formula & space group & system & functional & remark & energy of substitution [eV] \\
\hline
ordered HfS$_{1.75}$Se$_{0.25}$ & P3m1 & As substituting for S (site 2 of 3), 1 in 21 & DFT-LDA & doubtful: it includes the strain energy of another functional's geometry & 2.8 \\